Calculated properties

rhombohedral C1 Si1 Ti1 W1 (R3m, no. 160), -1.2% biaxial strain in the (0001) plane; MGGAC; computed bandgap: 0.00 eV
tetragonal Ag1 Co2 Ni1 (P4/mmm, no. 123); DFT-PBEsol; computed bandgap: 0.00 eV
CsTcI6 (R-3m); DFT (LDA); computed bandgap: 0.00 eV
trigonal Au1 La1 O8 S1 Se1 (P3m1, no. 156); DFT-HSE06; computed bandgap: 3.26 eV
rhombohedral Ag1 Br1 O2 Sr2 (R3̄m, no. 166); WC; computed bandgap: 2.83 eV
monoclinic C₂H₆Br₂SSe (P2₁/c, no. 14), at 0.5 GPa; HSE06+D3(BJ); computed bandgap: 3.40 eV
A15 V₃Au (Pm3̄n, no. 223), +2% uniaxial strain along [110]; MS-B86bl; computed bandgap: 0.00 eV; vs experiment: unstrained V3Au (A15, Pm-3n): band gap 0 eV (a metal, no gap)
C6H8As2 (P21/c), at 2 GPa; HSE06+D3(BJ); computed bandgap: 1.59 eV
triclinic C₈H₂₀Cu₂I₂N₄S₄ (P1̄, no. 2); r²SCAN+D3(BJ); computed bandgap: 2.18 eV
tetragonal Co1 Ge1 Mn2 (P4/mmm, no. 123), +3% biaxial strain in the (001) plane; HSE12 (remark: doubtful: it relaxed to a cell whose proportions differ from the given one's by over 8%); computed bandgap: 0.00 eV
Nb2Au3 (I4/mmm); PBEsol+DMFT; computed bandgap: 0.00 eV
monoclinic Ca2 Cd1 Mg1 P4 Sr2 (Cm, no. 8), -1% uniaxial strain along [100]; GW (G₀W₀@HSE06); computed bandgap: 2.20 eV
orthorhombic O3 Pb1 Zr1 (Amm2, no. 38), -1.5% uniaxial strain along [001]; DD-r²SCANH; computed bandgap: 4.24 eV
tetragonal Ca1 Ga1 Pb1 Pt2 (P4/nmm, no. 129), -0.8% biaxial strain in the (001) plane; DFT-PBEsol; computed bandgap: 0.00 eV
tetragonal Cu4 Hf3 Ta1 (P4/mmm, no. 123); WC; computed bandgap: 0.00 eV
monoclinic Au1 Rb1 Se2 Te1 (C2/c, no. 15); HSE12; computed bandgap: 2.22 eV